* Rh5Ni3 intermetallic (space group #65), on the lattice of Cu5Ni3: r²SCAN electronic DOS in a window of about ±0.2 eV centered on the Fermi energy 1.078 states/eV per atom, near-EF spin polarization -16.36 %, largest local spin magnetic moment μ_spin 0.793 Bohr magnetons
* CaAl2Te4 (calcium aluminum telluride) (space group #111): GGA-PBEsol calculated direct gap Eg,dir 1.413 eV
* Cu3AuSn6 intermetallic (space group #166), -1% uniaxial strain along [0001]: r²SCAN strain averaged over the two transverse directions 0.353 %
* chalcopyrite AuInSe2: LDA ΔHf -0.2 eV per atom
* NdZnAl intermetallic (space group #189): v2-sregTM net spin moment 1.3 Bohr magnetons per atom
* ordered Ta0.5Nb0.5Rh3 (space group #123), -3% biaxial strain in the (001) plane: r²SCAN lattice constant a 5.306 angstrom, cell length c 3.977 angstrom, D_calc 13.22 g/cm³, mean nearest-neighbour distance 2.653 angstrom, shortest center-to-vertex distance in the Rh coordination polyhedron 2.653 angstrom, distance from Rh to its farthest first-shell neighbor 2.734 angstrom
* Sc4IrAg2Zn (space group R-3m): PET-OMAD-S (machine-learned potential) ΔHf -0.5 eV per atom
* Lu2FeO4 (space group I4/mmm): r²SCAN (remark: doubtful) average volume per atom 12 Å3/atom